crystal; space group; theory; result
KTl2AuO2; Pnnm; r2SCAN+rVV10; "Au 5d electron count per atom (filled states) 9.4; occupied Au 5d band centre relative to the VBM -2.82 eV; O 2p electron count per atom (filled states) 5.0; occupied O 2p band centre relative to the VBM -2.55 eV"
BaIn2Ga; Amm2; DFT (r2SCAN); "Ga 4s electron count per atom (filled states) 1.3; occupied Ga 4s band centre relative to EF -5.91 eV; Ga 4p electron count per atom (filled states) 2.2; occupied Ga 4p band centre relative to EF -2.65 eV"
NaSb5O8; P-1; DFT (r2SCAN); "Sb 5s electron count per atom (filled states) 1.5; occupied Sb 5s band centre relative to the VBM -6.27 eV; Sb 5p electron count per atom (filled states) 1.6; occupied Sb 5p band centre relative to the VBM -3.56 eV; O 2p electron count per atom (filled states) 5.0; occupied O 2p band centre relative to the VBM -3.16 eV"
KTi5S8; C2/m; DFT (r2SCAN); "K 3p electron count per atom (filled states) 6.0; occupied K 3p band centre relative to EF -14.96 eV; Ti 3d electron count per atom (filled states) 2.8; occupied Ti 3d band centre relative to EF -3.07 eV; S 3p electron count per atom (filled states) 4.7; occupied S 3p band centre relative to EF -4.08 eV"
Zr2Nb4Ge3C3; C2/c; DFT (r2SCAN); "Ge 4p electron count per atom (filled states) 2.8; occupied Ge 4p band centre relative to EF -3.19 eV; C 2p electron count per atom (filled states) 3.2; occupied C 2p band centre relative to EF -4.28 eV"
MgTe3O8; C2/c; DFT (r2SCAN); "Te 5s electron count per atom (filled states) 1.2; occupied Te 5s band centre relative to the VBM -8.92 eV; Te 5p electron count per atom (filled states) 1.6; occupied Te 5p band centre relative to the VBM -5.20 eV; O 2p electron count per atom (filled states) 5.1; occupied O 2p band centre relative to the VBM -3.18 eV"
NiPd3Sn2; Ibam; DFT (r2SCAN); "Ni 3d electron count per atom (filled states) 9.0; occupied Ni 3d band centre relative to EF -1.87 eV; Pd 4d electron count per atom (filled states) 9.4; occupied Pd 4d band centre relative to EF -3.43 eV; Sn 5s electron count per atom (filled states) 1.4; occupied Sn 5s band centre relative to EF -8.23 eV"
VSb(SeO3)4; P21/c; DFT (r2SCAN); "Se 4p electron count per atom (filled states) 2.0; occupied Se 4p band centre relative to the VBM -6.85 eV; O 2p electron count per atom (filled states) 4.7; occupied O 2p band centre relative to the VBM -4.75 eV"
Nb4Sn2C; Pbam; DFT (r2SCAN); "C 2p electron count per atom (filled states) 3.1; occupied C 2p band centre relative to EF -4.49 eV"
Y5InAl2; I4/mcm; DFT (r2SCAN); "Y 4d electron count per atom (filled states) 1.9; occupied Y 4d band centre relative to EF -1.38 eV; In 5s electron count per atom (filled states) 1.2; occupied In 5s band centre relative to EF -5.57 eV; In 5p electron count per atom (filled states) 2.8; occupied In 5p band centre relative to EF -1.42 eV"
Ag2Mn2Fe(PO4)3; C2; r2SCAN+U; "P 3p electron count per atom (filled states) 1.0; occupied P 3p band centre relative to the VBM -6.67 eV; O 2p electron count per atom (filled states) 5.1; occupied O 2p band centre relative to the VBM -4.51 eV"
Tb3Co2Ge3; Cmcm; DFT (r2SCAN); "Ge 4p electron count per atom (filled states) 3.1; occupied Ge 4p band centre relative to EF -2.73 eV"